Formula & Space group & Functional & Average volume per atom [Å^3/atom] \\
\hline
Cs2NaGaCl6 & P4/mmm & PET-OMat-S (machine-learned potential) & 30.0 \\
monoclinic Mn$_{3}$Zn$_{5}$O$_{8}$ & Cm & PBE+U & 13.0 \\